A neutral Ni-on-Co antisite defect (Ni<sub>Co</sub>) in CoPtNi<sub>3</sub>Al<sub>3</sub> (space group P4mm) (32-atom supercell, elemental reference states) was studied in DFT (r2SCAN), where its defect formation energy equals -0.19 eV.
Within DFT-PBEsol, TiNbPt<sub>6</sub> (space group P4/mmm) is found to have a volume per atom of 15.1 Å^3/atom.
the Mg<sub>2</sub>NiAg(110) surface (space group P4/mmm) (19.5 Å thick film) was studied in PET-OMat-S (machine-learned potential), where its E<sub>surf</sub> equals 1.00 J m-2.
Within HISS, WMo5Ir4Pt2 (space group Pmm2) is found to have a density of states within about 0.4 eV of the Fermi energy of 0.472 states/eV per atom.
A 2D sheet of NbSe<sub>5</sub> (space group Cmcm) (2-layer) was studied in BEEF-vdW, where its density of states within about 0.2 eV of the Fermi energy equals 0.324 states/eV per atom.
Within hybrid DFT (HSE06), a (110)-oriented slab of ScHfZn<sub>2</sub> (around 9 angstroms thick, outermost hafnium swapped out for silver) is found to have a work function of 3.63 eV.
Substitutional Cd on the Au site (Cd<sub>Au</sub>) in CaAu<sub>2</sub>In (space group Fm-3m) (site fraction 1/16) was studied in DFT (r2SCAN), where its density of states within about 0.4 eV of the Fermi energy equals 0.354 states/eV per atom.
Within BLYP+U, Mg<sub>7</sub>NiO<sub>8</sub> (space group P4/mmm) is found to have a calculated widest DOS gap near the Fermi level E<sub>F</sub> of 2.156 eV and a calculated energy separation between the highest filled and lowest empty states of 2.156 eV.
Within rMS-RPBEl, Ag<sub>3</sub>Hg<sub>2</sub>In<sub>3</sub>Te<sub>2</sub>Se<sub>6</sub> (space group P1) (remark: doubtful: it includes the strain energy of another functional's geometry) is found to have an E<sub>f</sub> of -0.28 eV per atom.
the TiTaCN(11-20) surface (space group R3m) (6.1 Å thick film) was studied in DFT (r2SCAN), where its density of states within about 0.2 eV of the Fermi energy equals 0.418 states/eV per atom.
Within SCAN0, a neutral Sn-site vacancy (V<sub>Sn</sub>) (site 2 of 2) in ZrTiSn<sub>2</sub>Se<sub>8</sub> (space group P3m1) (48 atoms/cell) (remark: doubtful: the moment doesn't fit the electron count, so bands are partly filled on this k-mesh) is found to have a calculated energy separation between the highest filled and lowest empty states of 0.000 eV, a net spin magnetic moment per cell of 1.47 Bohr magnetons and a highest spin moment of any atom of 0.299 Bohr magnetons.
Within hybrid DFT (HSE06), the (11-20) surface of MnHgSe2 (space group R-3m) (6.7 Å film) is found to have a work function of 5.19 eV.